Calculated properties

bixbyite indium(III) oxide [Ia-3], scandium-for-indium substitution, charge +1, spin 1/2, on the In site with 6 O at a mean 2.19 Å, about C1 symmetry, nucleus: Sc with 6 O at 2.06 to 2.21 Å, part of the defect, 2.19 Å from the atom with the most spin; DFT-HSE06 (remark: transition-metal guests' couplings missed their lab check); ⁴⁵Sc HFC principal component Aii (smallest by absolute value): -15.8 MHz; eigenvalue of the hyperfine matrix A(⁴⁵Sc) with the middle absolute value: -16.7 MHz; ⁴⁵Sc A-tensor principal component of largest magnitude: -17.8 MHz; core contribution to the ⁴⁵Sc Fermi contact term: 1.56 MHz
glassy Hf2Si2O5N2, reaction Hf-O + HF → Hf-F + H-O of one molecule with one Hf-O bond, at one 2.04 Å bond picked for a low transition state, with the attacked Hf bonded to 2 N and 3 O, and the leaving O to 3 Hf at angles of 100° and 143° to the bond; rev-vdW-DF2 on r²SCAN+rVV10 geometries (remark: barely checked against measurements; a learned potential made the glass; probably about 0.2 eV too low, to judge by coupled cluster on molecules; the search is unsure in glasses with a metal; the attacked bond doesn't fully break); energy of the activated complex relative to the free gas and the bare glass: -0.64 eV; ΔE‡ relative to the molecule's lowest minimum beside the bond: 0.15 eV